| Formula | System | Functional | Remark | log10 of the ratio of the uptake rate on Ru(0001) to that on ZrO2 at 150 °C | log10 of the ratio of the uptake rate on Ru(0001) to that on ZrO2 at 250 °C | log10 of the ratio of the uptake rate on Ru(0001) to that on ZrO2 at 350 °C |
|---|---|---|---|---|---|---|
| bare Ru(0001) versus hydroxylated monoclinic ZrO2(-111), with 4.5 bridging OH per nm² | initial uptake of bis(ethylcyclopentadienyl)ruthenium after the inhibitor acetic acid (100 Pa; a layer with a one-molecule gap in each cell wherever it stays), partial pressure of the precursor: 10 Pa | transition-state theory on r²SCAN+rVV10 (no better than guessing on published processes) | this method missed its lab check on sticking probabilities; first steps on ideal surfaces, not a film's selectivity; this approach missed its lab check on selectivity; uptake on Ru(0001) is rough; uptake on ZrO2 may be too low | 21.2 | 17.2 | 14.5 |